When an In atom (bonded to 5 O; 3.35 Å from the defect) at interstitial H (charge -1; as a hydroxyl; nearest metals Ga at 2.7 Å, In at 2.8 Å, In at 2.8 Å, Zn at 2.9 Å and In at 2.9 Å) in amorphous InGaZnO4 is calculated with r2SCAN meta-GGA (remark: not checked against measurements; a learned potential made the glass; it may ionize in a larger cell; metals trap two of the electrons, and in HSE06 such forms are almost never as stable as charge +1; without the cell's charged background, about 0.2 eV higher per unit of positive charge; with the core hole its sign may differ), the initial-state chemical shift of the In 1s binding energy from its mean in the defect-free film is -0.03 eV and the defect-induced initial-state shift in the In 1s binding energy of the same atom is -0.36 eV.